[r2SCAN+rVV10] glassy 49.5Ta2O5-16.2Al2O3-14.4Nb2O5-19.8HfO2 (mol%) (remark: a learned potential made the glass): constant-volume specific heat (harmonic approximation, 100 K) = 0.139 J/(g K), constant-volume specific heat (harmonic approximation, 150 K) = 0.208 J/(g K), constant-volume specific heat (harmonic approximation, 200 K) = 0.263 J/(g K), constant-volume specific heat (harmonic approximation, 250 K) = 0.305 J/(g K), constant-volume specific heat (harmonic approximation, 300 K) = 0.337 J/(g K), constant-volume specific heat (harmonic approximation, 400 K) = 0.380 J/(g K)
[r2SCAN+rVV10] amorphous Zr72Ta21Lu7 oxide (remark: a learned potential made the glass): constant-volume specific heat (harmonic approximation, 500 K) = 0.459 J/(g K), constant-volume specific heat (harmonic approximation, 600 K) = 0.475 J/(g K)
[r2SCAN] melt-quenched amorphous Ni61Al25Nb9Ta5 (remark: a learned potential made the glass; some cells are partly ordered): constant-volume specific heat (harmonic approximation, 500 K) = 0.401 J/(g K), constant-volume specific heat (harmonic approximation, 600 K) = 0.406 J/(g K)
[r2SCAN+rVV10] glassy 58.6ZnO-25.1HfO2-11.5ZrO2-4.7In2O3 (mol%) (remark: a learned potential made the glass): constant-volume specific heat (harmonic approximation, 500 K) = 0.445 J/(g K), constant-volume specific heat (harmonic approximation, 600 K) = 0.457 J/(g K)
[r2SCAN+rVV10] amorphous Al78Zr22 oxide (remark: a learned potential made the glass): constant-volume specific heat (harmonic approximation, 500 K) = 0.824 J/(g K), constant-volume specific heat (harmonic approximation, 600 K) = 0.864 J/(g K)
[r2SCAN+rVV10] glassy 91HfO2-9SiO2 (mol%) (remark: a learned potential made the glass): constant-volume specific heat (harmonic approximation, 100 K) = 0.119 J/(g K), constant-volume specific heat (harmonic approximation, 150 K) = 0.177 J/(g K), constant-volume specific heat (harmonic approximation, 200 K) = 0.222 J/(g K), constant-volume specific heat (harmonic approximation, 250 K) = 0.257 J/(g K), constant-volume specific heat (harmonic approximation, 300 K) = 0.282 J/(g K), constant-volume specific heat (harmonic approximation, 400 K) = 0.316 J/(g K)
[r2SCAN] amorphous Ni51Ta24Zr14P11 (remark: a learned potential made the glass): constant-volume specific heat (harmonic approximation, 100 K) = 0.168 J/(g K), constant-volume specific heat (harmonic approximation, 150 K) = 0.215 J/(g K), constant-volume specific heat (harmonic approximation, 200 K) = 0.238 J/(g K), constant-volume specific heat (harmonic approximation, 250 K) = 0.251 J/(g K), constant-volume specific heat (harmonic approximation, 300 K) = 0.259 J/(g K), constant-volume specific heat (harmonic approximation, 400 K) = 0.267 J/(g K)
[r2SCAN+rVV10] amorphous Hf71Ti14Al9Zr6 oxide (remark: a learned potential made the glass): constant-volume specific heat (harmonic approximation, 500 K) = 0.377 J/(g K), constant-volume specific heat (harmonic approximation, 600 K) = 0.391 J/(g K)
[r2SCAN] glassy Mo60Si40 (remark: a learned potential made the glass): constant-volume specific heat (harmonic approximation, 100 K) = 0.173 J/(g K), constant-volume specific heat (harmonic approximation, 150 K) = 0.242 J/(g K), constant-volume specific heat (harmonic approximation, 200 K) = 0.283 J/(g K), constant-volume specific heat (harmonic approximation, 250 K) = 0.307 J/(g K), constant-volume specific heat (harmonic approximation, 300 K) = 0.322 J/(g K), constant-volume specific heat (harmonic approximation, 400 K) = 0.338 J/(g K)
[r2SCAN+rVV10] glassy Hf0.7Y0.3O0.925N0.617 (remark: a learned potential made the glass): constant-volume specific heat (harmonic approximation, 100 K) = 0.124 J/(g K), constant-volume specific heat (harmonic approximation, 150 K) = 0.180 J/(g K), constant-volume specific heat (harmonic approximation, 200 K) = 0.224 J/(g K), constant-volume specific heat (harmonic approximation, 250 K) = 0.256 J/(g K), constant-volume specific heat (harmonic approximation, 300 K) = 0.280 J/(g K), constant-volume specific heat (harmonic approximation, 400 K) = 0.309 J/(g K)
[r2SCAN+rVV10] glassy Zr0.64Y0.36O0.728N0.728 (remark: a learned potential made the glass): constant-volume specific heat (harmonic approximation, 500 K) = 0.493 J/(g K), constant-volume specific heat (harmonic approximation, 600 K) = 0.508 J/(g K)
[r2SCAN+rVV10] glassy As10Ge9In8Te73 (remark: a learned potential made the glass): constant-volume specific heat (harmonic approximation, 500 K) = 0.212 J/(g K), constant-volume specific heat (harmonic approximation, 600 K) = 0.213 J/(g K)
[r2SCAN+rVV10] glassy 68.1La2O3-31.9SiO2 (mol%) (remark: a learned potential made the glass): constant-volume specific heat (harmonic approximation, 500 K) = 0.410 J/(g K), constant-volume specific heat (harmonic approximation, 600 K) = 0.421 J/(g K)
[r2SCAN+rVV10] glassy Si0.66Zr0.19La0.15O1.065N0.573 (remark: a learned potential made the glass): constant-volume specific heat (harmonic approximation, 100 K) = 0.187 J/(g K), constant-volume specific heat (harmonic approximation, 150 K) = 0.293 J/(g K), constant-volume specific heat (harmonic approximation, 200 K) = 0.383 J/(g K), constant-volume specific heat (harmonic approximation, 250 K) = 0.457 J/(g K), constant-volume specific heat (harmonic approximation, 300 K) = 0.517 J/(g K), constant-volume specific heat (harmonic approximation, 400 K) = 0.604 J/(g K)
[r2SCAN+rVV10] glassy Si38C21N12H29 (2.510 g/cm3) (remark: a learned potential made the glass): constant-volume specific heat (harmonic approximation, 500 K) = 1.16 J/(g K), constant-volume specific heat (harmonic approximation, 600 K) = 1.25 J/(g K)
[r2SCAN] melt-quenched amorphous Fe71B14Cr10Co5 (remark: a learned potential made the glass): constant-volume specific heat (harmonic approximation, 500 K) = 0.479 J/(g K), constant-volume specific heat (harmonic approximation, 600 K) = 0.486 J/(g K)
[r2SCAN+rVV10] glassy 41.1In2O3-14Ga2O3-23.3ZnO-21.7SnO2 (mol%) (remark: a learned potential made the glass): constant-volume specific heat (harmonic approximation, 500 K) = 0.455 J/(g K), constant-volume specific heat (harmonic approximation, 600 K) = 0.469 J/(g K)
[r2SCAN+rVV10] glassy 26.7In2O3-53.3ZnO-6.7Ga2O3-13.3SnO2 (mol%) (remark: a learned potential made the glass): constant-volume specific heat (harmonic approximation, 500 K) = 0.475 J/(g K), constant-volume specific heat (harmonic approximation, 600 K) = 0.488 J/(g K)
[r2SCAN+rVV10] glassy 74Ga2O3-26Al2O3 (mol%) (remark: a learned potential made the glass): constant-volume specific heat (harmonic approximation, 100 K) = 0.200 J/(g K), constant-volume specific heat (harmonic approximation, 150 K) = 0.314 J/(g K), constant-volume specific heat (harmonic approximation, 200 K) = 0.408 J/(g K), constant-volume specific heat (harmonic approximation, 250 K) = 0.482 J/(g K), constant-volume specific heat (harmonic approximation, 300 K) = 0.538 J/(g K), constant-volume specific heat (harmonic approximation, 400 K) = 0.612 J/(g K)
[r2SCAN+rVV10] amorphous Ge42As7Te29Se22 (remark: a learned potential made the glass): constant-volume specific heat (harmonic approximation, 100 K) = 0.204 J/(g K), constant-volume specific heat (harmonic approximation, 150 K) = 0.238 J/(g K), constant-volume specific heat (harmonic approximation, 200 K) = 0.253 J/(g K), constant-volume specific heat (harmonic approximation, 250 K) = 0.261 J/(g K), constant-volume specific heat (harmonic approximation, 300 K) = 0.266 J/(g K), constant-volume specific heat (harmonic approximation, 400 K) = 0.270 J/(g K)
[r2SCAN+rVV10] glassy B10C58H32 (2.536 g/cm3) (remark: a learned potential made the glass; the glass is under strong stress): constant-volume specific heat (harmonic approximation, 500 K) = 1.52 J/(g K), constant-volume specific heat (harmonic approximation, 600 K) = 1.77 J/(g K)
[r2SCAN+rVV10] glassy 37Ta2O5-34.2PbO-28.8ZrO2 (mol%) (remark: a learned potential made the glass): constant-volume specific heat (harmonic approximation, 500 K) = 0.335 J/(g K), constant-volume specific heat (harmonic approximation, 600 K) = 0.346 J/(g K)
[r2SCAN+rVV10] glassy Sb45Te55 (remark: a learned potential made the glass): constant-volume specific heat (harmonic approximation, 100 K) = 0.169 J/(g K), constant-volume specific heat (harmonic approximation, 150 K) = 0.185 J/(g K), constant-volume specific heat (harmonic approximation, 200 K) = 0.191 J/(g K), constant-volume specific heat (harmonic approximation, 250 K) = 0.194 J/(g K), constant-volume specific heat (harmonic approximation, 300 K) = 0.196 J/(g K), constant-volume specific heat (harmonic approximation, 400 K) = 0.197 J/(g K)
[r2SCAN+rVV10] amorphous Si82N18 at 2.577 g/cm³ (remark: a learned potential made the glass): constant-volume specific heat (harmonic approximation, 100 K) = 0.261 J/(g K), constant-volume specific heat (harmonic approximation, 150 K) = 0.425 J/(g K), constant-volume specific heat (harmonic approximation, 200 K) = 0.553 J/(g K), constant-volume specific heat (harmonic approximation, 250 K) = 0.648 J/(g K), constant-volume specific heat (harmonic approximation, 300 K) = 0.717 J/(g K), constant-volume specific heat (harmonic approximation, 400 K) = 0.806 J/(g K)